Compound & Symmetry & Case & Theory & Result \\
\hline
ScTi2O5 & C2/c & - & DFT (PBEsol) & net magnetic moment μ 0.00 μB per atom \\
trigonal Sb$_3$Te$_2$S & P$\bar{3}$m1 & - & r2SCAN+rVV10 & shear elastic modulus 20 GPa; E-modulus 49 GPa \\
cubic ordered Hg$_{0.25}$Cd$_{0.75}$Te & P$\bar{4}$3m & - & r2SCAN's bands fitted to HSE06's (with spin-orbit coupling) & electronic band gap used (HSE06 hybrid functional, spin-orbit effects included) 0.82 eV \\
orthorhombic VNi$_2$P$_3$ (vanadium nickel phosphide) & Pnma & (031) slab, NM calculation & r2SCAN meta-GGA & E$_{vac}$ − E$_F$ 5.03 eV \\